Q: What does LDA give for Ca1 La2 Te3 [P-3m1]?
A: The enthalpy of formation is -1.6 eV/atom.

Q: What does r²SCAN+rVV10 give for Ag2 Br4 Cl2 Hf1 [C2/m]?
A: The enthalpy of formation is -1.3 eV/atom.

Q: What does PET-OMat-S (machine-learned potential) give for La2AuSb [P4/mmm]?
A: The enthalpy of formation is -0.9 eV/atom.

Task: estimate the LAK result for Ir1 Mg1 Nb1 Ni1 [F-43m].
Answer: enthalpy of formation -0.4 eV/atom

Task: estimate the HSE06 result for Ga1 Hf4 In1 Nb4 [Cmmm].
Answer: enthalpy of formation -0.2 eV/atom

Q: What does RPA@r²SCAN give for C1 In1 Ti2 [R3m]?
A: The enthalpy of formation is -0.7 eV/atom.

Task: estimate the HSE06 result for Ga1 Ge1 Pt1 [F-43m] (remark: doubtful: it includes the strain energy of another functional's geometry).
Answer: enthalpy of formation -0.6 eV/atom

Task: estimate the r²SCAN+SOC result for Ag2 Cu2 Se4 Ti1 [I-42m].
Answer: enthalpy of formation -0.6 eV/atom

Task: estimate the PET-OMat-S (machine-learned potential) result for C1 Si2 [C2/m].
Answer: enthalpy of formation 0.2 eV/atom

Q: What does LAK give for layered LiRhO2?
A: The enthalpy of formation is -1.6 eV/atom.

Q: What does r2SCAN give for Ga6 N5 P1 [P31m]?
A: The enthalpy of formation is -0.5 eV/atom.

Q: What does r2SCAN give for Al2 B2 Ba1 O7 [R32]?
A: The enthalpy of formation is -3.1 eV/atom.

Task: estimate the PET-OMat-S (machine-learned potential) result for Bi2 La1 Li3 [P-3m1].
Answer: enthalpy of formation -0.7 eV/atom

Task: estimate the LDA result for Br2 I1 La1 [R-3m].
Answer: enthalpy of formation -2.0 eV/atom

Q: What does MACE-MPA-0 (machine-learned potential) give for Ti2Pt2GeSi [R3m]?
A: The enthalpy of formation is -0.9 eV/atom.

Q: What does RPA@PBEsol give for ScIrCoAl [F-43m] (remark: doubtful: it includes the strain energy of another functional's geometry)?
A: The enthalpy of formation is -0.8 eV/atom.

Q: What does r2SCAN give for Ba4N2HCl [R-3m]?
A: The enthalpy of formation is -1.1 eV/atom.

Q: What does LAK give for Ag1 Ba2 [Amm2] (remark: doubtful: it includes the strain energy of another functional's geometry)?
A: The enthalpy of formation is -0.1 eV/atom.

Q: What does AM05 give for Cu1 Ta2 W1 [Fm-3m]?
A: The enthalpy of formation is 0.1 eV/atom.

Task: estimate the PBEsol result for PbZn3TeSeS2 [Pm].
Answer: enthalpy of formation -0.5 eV/atom

Q: What does PBEsol give for C5 Nb2 V1 W2 [P3m1]?
A: The enthalpy of formation is -0.2 eV/atom.

Task: estimate the vdW-DF3-opt2 result for Al1 Ga1 Na2 S3 Te1 [P1].
Answer: enthalpy of formation -1.0 eV/atom

Q: What does PET-OMAD-S (machine-learned potential) give for Pt2 S2 Se1 Te1 Tl4 [Cm]?
A: The enthalpy of formation is -0.3 eV/atom.

Q: What does RPA@r²SCAN give for Au1 Rh1 S2 [R-3m] (remark: doubtful: it includes the strain energy of another functional's geometry)?
A: The enthalpy of formation is -0.5 eV/atom.